Simulation summary

Q: What does DD-RSH-CAM with spin-orbit coupling give for Ca2CdSb2 in Pnma?
A: The calculated electronic band gap is 0.80 eV.

Task: estimate the r2SCAN meta-GGA result for a (110)-oriented LaNi3Ge2 surface in Imma (non-spin-polarized) (remark: perhaps lowered by a distortion).
Answer: γ_surf 1.08 J m⁻²